PBEsol run on beta-NaFeO2-type lithium gallium disulfide, (010) surface plane, 3.9 Å film finished: ionization energy = 6.57 eV
PBE+D3 run on BiSbSeTe2 [R3m, No. 160] finished: calculated gap between filled and empty levels = 0.192 eV
r2SCAN run on Ag8OF3 [P-3m1, No. 164] finished: density = 8.813 g/cm³, mean distance to the nearest neighbour = 2.384 Å, lattice constant a = 6.095 Å, lattice constant c = 5.481 Å, mean distance from F to its 6 nearest neighbours = 2.434 Å, mean distance from O to its 6 nearest neighbours = 2.345 Å
rev-vdW-DF2 run on tetragonal WSi2 [I4/mmm], (001) surface, 7.8 Å film finished: work function = 4.67 eV; vs experiment: WSi2 (I4/mmm): work function = 4.7 eV (300 K)
r2SCAN run on Sc2AlN3 [Immm, No. 71] finished: shear modulus (Hill average) = 163.1 GPa, Young's modulus (Hill average) = 394.1 GPa
PBE run on FePtNi6 [P4/mmm], Ir substituting for Pt, 1 in 4 finished: lattice constant a = 3.603 Å, lattice constant c = 7.178 Å, mean distance from the doped site to its 12 nearest neighbours = 2.558 Å, change in volume per atom = -0.236 %
PW91 run on ordered Ge1.5Si1.5C [R3m, No. 160], arsenic on the silicon site (As_Si) (next to 3 C and 1 Si), 1 in 12 finished: density of states within about 0.4 eV of the Fermi level = 0.125 states/eV per atom
PET-MAD-S 1.6 (machine-learned potential) run on GaAl3PSb3 [Cm, No. 8] finished: formation energy = -0.31 eV/atom
LDA run on ordered Zr0.5Ti0.5Si2 [Pmmn, No. 59], (010) surface plane, 7.2 Å film finished: mean distance to the nearest neighbour = 2.465 Å, distance between the film's outermost nuclei = 5.834 Å, shortest distance between two atoms = 2.340 Å
LDA run on Hf3Se5Te [R3, No. 146], sheet, 2 layers (remark: doubtful) finished: ionization energy = 5.37 eV
CHGNet 0.3.0 (machine-learned potential) run on WNbVMoO10 [Pmm2, No. 25] finished: volume = 14.4 Å³/atom
HSE06 run on ordered Si0.5Ge0.5 [P-3m1, No. 164], (11-20) surface plane, 9.9 Å film, hydrogen-capped finished: ionization energy = 4.97 eV
r2SCAN run on Nb2RuPt [P4/mmm, No. 123] finished: lattice constant a = 2.881 Å, lattice constant c = 7.717 Å
PBE0@PBE run on Al4GeO8 [C2/m, No. 12], (001) surface plane, 7.6 Å film finished: calculated band gap = 4.40 eV
PBEsol run on TaNbC [P3m1] finished: density of states within about 0.2 eV of the Fermi level = 0.301 states/eV per atom, shear modulus (Hill average) = 128.2 GPa, Young's modulus (Hill average) = 329.3 GPa, elastic constant C11 = 465.0 GPa, elastic constant C12 = 159.0 GPa, elastic constant C13 = 138.5 GPa
r²SCAN+rVV10 run on hexagonal lanthanum sesquioxide [P-3m1, No. 164], (0001) surface plane, 18.6 Å film finished: ionization energy = 5.80 eV
PBEsol run on HfZr2TiO8 [Pm] finished: calculated widest gap near the Fermi level = 2.313 eV, calculated gap between filled and empty levels = 2.313 eV
r2SCAN run on Fe4Ni [Fmmm, No. 69] finished: calculated band gap = 0.00 eV
PBEsol run on sphalerite-type cadmium(II) selenide, neutral cadmium antisite on the selenium site (Cd_Se), 32-atom cell (remark: doubtful: the moment doesn't fit the electron count, so bands are partly filled on this k-mesh) finished: net spin moment of the cell = 1.249 μB, largest spin moment on one atom = 0.090 μB
PBEsol run on ordered Cd0.5Hg0.5S [P3m1, No. 156], bromine on the sulfur site (Br_S) (next to 3 Cd and 1 Hg), 5.56% Br finished: calculated gap between filled and empty levels = 0.000 eV
PBE+D3(BJ) run on trigonal elemental selenium [P3221, No. 154], substitutional bismuth dopant (Bi_Se), 3.7% Bi (remark: doubtful) finished: net spin moment of the cell = 0.170 μB, largest spin moment on one atom = 0.026 μB
PET-OMAD-S (machine-learned potential) run on Pt6SiGe2 [P-6, No. 174] finished: formation energy = -0.47 eV/atom
PBEsol run on InB2P3 [Imm2, No. 44] finished: volume = 15.1 Å³/atom
PBE run on In2AlP2As [P3m1, No. 156], (11-20) surface plane, 8.3 Å film finished: calculated smallest direct gap = 1.399 eV